{"compound": "2H-phase WS2 (P63/mmc) with 4.17% Ti-for-W substitution (dopant concentration 7.7×10²⁰ cm⁻³)", "system": "neutral dopants periodically arranged in the layered bulk, cell fixed to the undoped r2SCAN+rVV10 one, spin-orbit interaction omitted", "method": "LAK on r2SCAN+rVV10 geometries", "remark": "not checked against measurements; its carriers just fill a band of the ordered array, and might be free in a random alloy", "doping-induced shift of the lowest level of the split conduction band edge [eV]": 0.029, "lowest-sublevel spectral weight of the split conduction band minimum (CBM) [%]": 56, "E(2nd-lowest split CBM level, doped) − E_CBM(undoped) [eV]": 0.100, "spectral weight (split conduction band edge, 2nd-lowest level) [%]": 40}